Computed values

Compound, Symmetry, Case, Theory, Remark, Result
4H-silicon carbide, -, "defect pair of a N-on-C substitution and a B-on-C substitution, ground-state configuration in each charge state", DFT-HSE06, not checked against measurements, "relaxation volume in charge state 0 2.1 Å^3; slope of the defect formation energy versus biaxial strain in the (001) plane (tensile positive) for charge state 0 -63 meV/%; strain derivative of the defect formation energy for uniaxial stress along [100] (tensile strain positive), charge state 0, minimum over defect orientations -27 meV/%; rate of change of the formation energy with uniaxial-stress tensile strain along [100], q = 0, highest value over orientations -22 meV/%"
diamond cubic Si, Fd-3m, "Ga on Si's site next to interstitial C, in its lowest form at each charge", DD-r2SCAN, -, "relaxation volume ΔV_rel of the -1 charge state, Fermi energy at the valence band edge 9.9 Å^3; trace of the relaxation volume tensor for q = -1, EF at the CBM 12.6 Å^3; lowest (most negative or least positive) strain derivative of the formation energy among defect orientations, (001) biaxial tension, charge state -1, Fermi level at the valence band maximum -170 meV/%; maximum dE_f/dε over defect orientations for biaxial tensile strain in the (001) plane, q = -1, EF at the VBM 108 meV/%; strain derivative of the defect formation energy for uniaxial stress along [110] (tensile strain positive), charge state -1, EF at the VBM, minimum over defect orientations -117 meV/%; max. dE_f/dε over orientations (uniaxial stress ∥ [110], tensile ε > 0, q = -1, EF = E_VBM) 111 meV/%"